{"compound": "ordered Na₀.₅K₀.₅In₀.₅Ga₀.₅F₃", "space_group": "F-43m", "method": "DFT (r2SCAN)", "calculated E_gap [eV]": 4.41}
{"compound": "Cu₂Zn₄AlSi", "space_group": "P-6m2", "system": "on the lattice of Pt2Zn4AlSi", "method": "hybrid DFT (HSE06)", "calculated E_gap [eV]": 0.00}
{"compound": "Sr₂IrGe", "space_group": "R3m", "method": "DFT (PBEsol)", "calculated E_gap [eV]": 0.00}
{"compound": "AuAl", "space_group": "P213", "method": "HISS", "calculated E_gap [eV]": 0.00, "observed": "AuAl (phase not stated): band gap = 0 eV (metallic, no gap)"}
{"compound": "Ca10CuAg", "space_group": "I4/mmm", "system": "+1.2% biaxial strain in the (110) plane", "method": "DFT (PBEsol)", "calculated E_gap [eV]": 0.00}
{"compound": "Zn2Ga2O5", "space_group": "R3m", "system": "+3% biaxial strain in the (10-10) plane", "method": "hybrid DFT (HSE06)", "calculated E_gap [eV]": 2.73}
{"compound": "Ag₂Au₂SnSb", "space_group": "P4mm", "method": "HISS+SOC", "calculated E_gap [eV]": 0.00}
{"compound": "MgBe₂SeS₂", "space_group": "Cc", "method": "hybrid DFT (HSE06)", "calculated E_gap [eV]": 3.76}